When CaNbOsGa (F-43m) is calculated with r²SCAN, the E_f is -0.1 eV/atom. When Pb2AlNbO6 (Fm-3m) is calculated with SOGGA, the C44 is 108.1 GPa, the Poisson's ratio (Hill) is 0.280, the aggregate compressional wave velocity VP is 6.004 km/s, the aggregate shear-wave velocity VS is 3.321 km/s and the θD from elastic constants is 482.6 K. When Sr3SSe2 (P-3m1) (+1% uniaxial strain along [1-100]) is calculated with HSE06, the calculated VBM–CBM gap is 3.1 eV. We ran LDA on Ti3S2Te4 (P3m1) (at 2 GPa) and found that its calculated VBM–CBM gap is 0.0 eV. We ran r2SCAN+rVV10 on Ta2Cr3Mn (R-3m) and found that its density of states N(E) averaged over approximately EF ± 0.2 eV is 1.220 states/eV per atom. When α-ThSi2-type LaSi2 (I41/amd) is calculated with HSE06, the E_f is -0.7 eV/atom. Experimentally, it has a formation enthalpy of -44.4 kcal/mol (298 K). We ran LDA on Ag2SbS3 (Imm2) and found that its E_f is -0.2 eV/atom. When ordered Ta0.5Nb0.5W (Fm-3m) is calculated with PBEsol, the average volume per atom is 16 A^3/atom. We ran PET-OMat-S (machine-learned potential) on La3AuN3 (P4/mmm) and found that its C44 is 49.30 GPa, its Poisson's ratio (Hill) is 0.283, its aggregate compressional wave velocity VP is 4.750 km/s, its aggregate shear-wave velocity VS is 2.614 km/s and its θD from elastic constants is 327.5 K. We ran LDA on LaNi4Ge (Cmmm) and found that its average volume per atom is 14 A^3/atom. When CrB-type YSi is calculated with PBEsol, the average volume per atom is 21 A^3/atom. When Sc3AsS2Se4 (Cm) (+2.25% uniaxial strain along [010]) is calculated with HSE06+D3(BJ) (remark: without LO-TO splitting), the highest phonon wavenumber at q = 0 (without LO–TO splitting) is 339 1/cm.